DFT results

At the diffusion Monte Carlo on cohesion (with LDA's fixed nodes) level, tetragonal BaBr4Cs2 [I-42d, No. 122] shows an E_coh (DMC) of 3.58 eV per atom.
At the HSE06 level, Ba2RuTaO6 [Fm-3m] shows a calculated E_g (direct) of 1.78 eV.